[r2SCAN] Ca6SeS4 [C2/m]: volume = 25.6 Å3/atom
[HSE12] rhombohedral MgHfN2 [R-3m, no. 166]: computed minimum direct band gap = 3.860 eV
[HSEsol+SOC] Al5AsSb4 [R3m]: computed energy gap = 0.80 eV
[r2SCAN] In4LaY [F-43m]: near-Fermi-level density of states (DOS, window half-width ≈ 0.2 eV) = 0.495 states/eV per atom, Drude plasma energy ħω_p averaged over directions = 3.347 eV, direction-averaged ρλ = 24.16 10⁻¹⁶ Ω m²
[PET-OMAD-S+D3(BJ) (machine-learned potential)] ZnSb2S [R3m]: lowest ω_opt(Γ) (< 0 if imaginary) = 35.35 cm^-1
[r2SCAN] monoclinic KTl2TaO4 [Cm, no. 8], biaxially strained by -1.5% in the (001) plane (remark: without LO-TO splitting): top zone-centre optical mode = 851 cm^-1
[PBEsol] hexagonal Y2CSe [P63/mmc, no. 194]: B0 = 105 GPa
[r2SCAN] FrNaHgS2 [I-4m2] (remark: without LO-TO splitting): top zone-centre optical mode = 274 cm^-1